Q: What does r2SCAN give for Pt on AlP(110)?
A: The interfacial energy is -1.46 J/m².

Q: What does r2SCAN+rVV10 give for a film of Li(100) on TiSi₂(010) [Cmcm]?
A: The shortest film–substrate distance is 2.57 Å and the V_CPD is -2.32 eV.

Task: estimate the r2SCAN result for MgBe₂Te₃ (310) [Cmc2₁].
Answer: surface energy 0.35 J/m²

Q: What does r2SCAN+rVV10 give for a film of InSb(110) on Si(110), fit 3?
A: The work of separation is 1.50 J/m², the shortest film–substrate distance is 2.55 Å and the potential step due to the interface dipole is -0.783 eV.

Q: What does r2SCAN+rVV10 give for a film of Al(111) on Tm(0001)?
A: The work of separation is 2.72 J/m², the shortest film–substrate distance is 2.86 Å and the V_CPD is 0.699 eV.

Q: What does r2SCAN give for AgAlTe2 [I-42d]?
A: The r2SCAN high-frequency relative permittivity is 7.58.

Q: What does r2SCAN+rVV10 give for a film of AlInP₂(100) [zincblende (110)] on PoO₂(110)?
A: The work of separation is 2.07 J/m², the shortest film–substrate distance is 1.78 Å and the potential step due to the interface dipole is 2.18 eV.

Q: What does r2SCAN+rVV10 with HSE06 band edges give for cubic BN(110) covered by CaGa₂As₂(101̄4)?
A: The VBM of the film relative to the substrate is 4.66 eV and the CBM of the film relative to the substrate is -0.727 eV.

Task: estimate the r2SCAN+rVV10 result for a film of Sb₂TeSe₂(0001) on Bi₂O₂Te(112).
Answer: work of separation 0.348 J/m² and shortest film–substrate distance 3.30 Å

Task: estimate the r2SCAN+rVV10 result for monolayer GaS on Co(10-10).
Answer: Wad (unrelaxed) 0.839 J/m², interlayer distance 2.09 Å, contact work function 4.83 eV and sheet-induced vacuum level shift -0.624 eV

Q: What does r2SCAN+rVV10 give for Fm-3m Pd(111) on Ama2 Sr2SnS4(010) (remark: this method failed a lab check: work of separation)?
A: The work of separation is 1.39 J/m².

Q: What does r2SCAN+rVV10 with HSE06 band edges give for Ar(100) covered by NaF(100)?
A: The VBM of the film relative to the substrate is 2.63 eV and the CBM of the film relative to the substrate is 1.05 eV.

Q: What does r2SCAN with HSE06 band edges give for an AuMg/HfO₂ stack (remark: a learned potential made the glass; doubtful)?
A: The barrier height ΦBp is 4.32 eV.

Q: What does r2SCAN+rVV10 give for a film of Ca₃Ti₂O₇(100) on GaAs(100)?
A: The work of separation is 1.14 J/m², the shortest film–substrate distance is 1.90 Å and the potential step due to the interface dipole is -2.50 eV.

Q: What does r2SCAN+rVV10 give for a film of Ti₃Al(101̄0) on rhombohedral GeTe(112̄0)?
A: The shortest film–substrate distance is 2.49 Å and the potential step due to the interface dipole is -1.22 eV.

Q: What does HSE06 give for CaMg₅Bi₄ [P3̄m1]?
A: The calculated smallest valence-to-conduction band separation at the same k-point is 0.63 eV.

Task: estimate the r2SCAN+rVV10 with HSE06 band edges result for Ba₂CaWO₆(101) covered by 6H SiC(0001)B.
Answer: VBM of the film relative to the substrate 2.79 eV and CBM of the film relative to the substrate 1.46 eV

Task: estimate the r2SCAN+rVV10 result for a film of CuRhO₂(112̄0) on CuInSe₂(103).
Answer: work of separation 1.75 J/m², shortest film–substrate distance 2.14 Å and potential step due to the interface dipole -0.328 eV

Task: estimate the r2SCAN+rVV10 result for a film of Rh(100) on YTaO₄(001).
Answer: shortest film–substrate distance 2.04 Å and potential step due to the interface dipole 0.525 eV

Task: estimate the r2SCAN+rVV10 with HSE06 band edges result for P63mc CdSe(10-10) on I4/mcm BaTe2(100).
Answer: VBM of the film relative to the substrate -1.44 eV and CBM of the film relative to the substrate -1.06 eV

Task: estimate the r2SCAN+rVV10 result for a film of Ta₅Si₃(110) on InAs(110).
Answer: shortest film–substrate distance 2.56 Å and potential step due to the interface dipole -0.258 eV

Q: What does a dielectric-dependent hybrid + SOC give for the junction between YScO₃ and BaTiO₃, strained to SrTiO₃ (001)?
A: The VBM of the first layer relative to the second layer is -0.131 eV, the calculated band gap of the first layer is 6.84 eV and the calculated band gap of the second layer is 3.20 eV.

Q: What does r2SCAN+rVV10 give for Fm-3m SnF3(100) on Fm-3m PbSe(100)?
A: The work of separation is 0.248 J/m², the shortest film–substrate distance is 2.66 Å and the potential step due to the interface dipole is 0.128 eV.

Task: estimate the r2SCAN result for indium(II) oxide [I4/mmm].
Answer: modulus of rigidity 27 GPa and Young's modulus of elasticity 75 GPa